r²SCAN gives LaNi$_4$In (F$\bar{4}$3m, cubic) an interband ε2 (3 eV) of 13 and an interband ε2 (5 eV) of 12.

r²SCAN predicts that MgRh$_3$Al$_2$ (P$\bar{3}$m1, trigonal) has an interband ε2 (0.5 eV) of 18, an interband ε2 (0.75 eV) of 18, an interband ε2 (1 eV) of 19, an interband ε2 (1.25 eV) of 21, an interband ε2 (1.5 eV) of 22 and an interband ε2 (2 eV) of 17.

r²SCAN predicts that Ca$_3$Pd$_3$Au (Cmcm, orthorhombic) has an interband ε2 (3 eV) of 7.3 and an interband ε2 (5 eV) of 4.9.

r2SCAN+rVV10 predicts that La$_3$As$_2$S (Immm, orthorhombic) has an interband ε2 (0.5 eV) of 1.9, an interband ε2 (0.75 eV) of 0.48, an interband ε2 (1 eV) of 0.22, an interband ε2 (1.25 eV) of 0.13, an interband ε2 (1.5 eV) of 0.20 and an interband ε2 (2 eV) of 4.3.

r²SCAN predicts that Ca$_2$Pt$_4$SnSi$_3$ (P$\bar{4}$m2, tetragonal) has an interband ε2 (3 eV) of 6.4 and an interband ε2 (5 eV) of 6.6.

r²SCAN predicts that Mg$_4$AuSn$_3$ (P4/mmm, tetragonal) has an interband ε2 (0.5 eV) of 45, an interband ε2 (0.75 eV) of 34, an interband ε2 (1 eV) of 28, an interband ε2 (1.25 eV) of 30, an interband ε2 (1.5 eV) of 22 and an interband ε2 (2 eV) of 14.

r²SCAN predicts that V3Cr2Mn (P4/mmm) has an interband ε2 (0.5 eV) of 39, an interband ε2 (0.75 eV) of 27, an interband ε2 (1 eV) of 27, an interband ε2 (1.25 eV) of 15, an interband ε2 (1.5 eV) of 16 and an interband ε2 (2 eV) of 23.

r²SCAN gives Y$_2$Rh$_5$SiB$_2$ (P4/mbm, tetragonal) an interband ε2 (0.5 eV) of 53, an interband ε2 (0.75 eV) of 44, an interband ε2 (1 eV) of 28, an interband ε2 (1.25 eV) of 22, an interband ε2 (1.5 eV) of 17 and an interband ε2 (2 eV) of 17.

r²SCAN gives ZrNb$_2$Al$_5$ (I4/mmm, tetragonal) an interband ε2 (0.5 eV) of 56, an interband ε2 (0.75 eV) of 48, an interband ε2 (1 eV) of 31, an interband ε2 (1.25 eV) of 21, an interband ε2 (1.5 eV) of 22 and an interband ε2 (2 eV) of 23.

r²SCAN predicts that SrRh2Si (P63/mmc) has an interband ε2 (3 eV) of 8.4 and an interband ε2 (5 eV) of 5.3.

r²SCAN gives Mg3Rh2ZnIn3 (P-62m) an interband ε2 (3 eV) of 17 and an interband ε2 (5 eV) of 5.9.

r²SCAN gives Ca3In4Sn (Cmcm) an interband ε2 (0.5 eV) of 31, an interband ε2 (0.75 eV) of 26, an interband ε2 (1 eV) of 21, an interband ε2 (1.25 eV) of 23, an interband ε2 (1.5 eV) of 29 and an interband ε2 (2 eV) of 27.

r²SCAN gives CuAsO$_3$ (R$\bar{3}$, rhombohedral) an interband ε2 (3 eV) of 4.1 and an interband ε2 (5 eV) of 1.8.

r²SCAN predicts that Hf$_2$VFe$_3$ (R$\bar{3}$m, rhombohedral) has an interband ε2 (0.5 eV) of 32, an interband ε2 (0.75 eV) of 27, an interband ε2 (1 eV) of 30, an interband ε2 (1.25 eV) of 30, an interband ε2 (1.5 eV) of 32 and an interband ε2 (2 eV) of 30.

r2SCAN+rVV10 predicts that ZrSbSe$_4$ (C2/m, monoclinic) has an interband ε2 (0.5 eV) of 1.3, an interband ε2 (0.75 eV) of 3.1, an interband ε2 (1 eV) of 6.4, an interband ε2 (1.25 eV) of 4.3, an interband ε2 (1.5 eV) of 5.5 and an interband ε2 (2 eV) of 8.3.

r²SCAN predicts that CaPd$_2$Al (R$\bar{3}$m, rhombohedral) has an interband ε2 (3 eV) of 5.8 and an interband ε2 (5 eV) of 3.8.

r²SCAN predicts that Au2RhIn (P4/mmm) has an interband ε2 (0.5 eV) of 25, an interband ε2 (0.75 eV) of 21, an interband ε2 (1 eV) of 28, an interband ε2 (1.25 eV) of 27, an interband ε2 (1.5 eV) of 22 and an interband ε2 (2 eV) of 16.

r²SCAN predicts that ThPa$_2$Fe (Cmcm, orthorhombic) has an interband ε2 (3 eV) of 25 and an interband ε2 (5 eV) of 9.6.

r²SCAN gives YRhIn (P$\bar{6}$2m, hexagonal) an interband ε2 (0.5 eV) of 102, an interband ε2 (0.75 eV) of 63, an interband ε2 (1 eV) of 33, an interband ε2 (1.25 eV) of 26, an interband ε2 (1.5 eV) of 18 and an interband ε2 (2 eV) of 14.

r²SCAN gives YPtZn$_2$Al (Imm2, orthorhombic) an interband ε2 (0.5 eV) of 69, an interband ε2 (0.75 eV) of 46, an interband ε2 (1 eV) of 36, an interband ε2 (1.25 eV) of 29, an interband ε2 (1.5 eV) of 22 and an interband ε2 (2 eV) of 9.9.

r²SCAN predicts that Cu2Hg2SF6 (Fd-3m) has an interband ε2 (0.5 eV) of 7.4, an interband ε2 (0.75 eV) of 1.2, an interband ε2 (1 eV) of 0.14, an interband ε2 (1.25 eV) of 0.04, an interband ε2 (1.5 eV) of 0.04 and an interband ε2 (2 eV) of 0.83.

r²SCAN gives Ca12PdZn6 (Im-3) an interband ε2 (3 eV) of 2.9 and an interband ε2 (5 eV) of 2.6.

r2SCAN+rVV10 gives BiCu$_2$Se$_3$ (C2/m, monoclinic) an interband ε2 (0.5 eV) of 19, an interband ε2 (0.75 eV) of 10, an interband ε2 (1 eV) of 5.7, an interband ε2 (1.25 eV) of 2.3, an interband ε2 (1.5 eV) of 2.0 and an interband ε2 (2 eV) of 8.4.

r²SCAN predicts that Rh$_3$SiB (P2$_1$/m, monoclinic) has an interband ε2 (0.5 eV) of 87, an interband ε2 (0.75 eV) of 58, an interband ε2 (1 eV) of 40, an interband ε2 (1.25 eV) of 29, an interband ε2 (1.5 eV) of 21 and an interband ε2 (2 eV) of 17.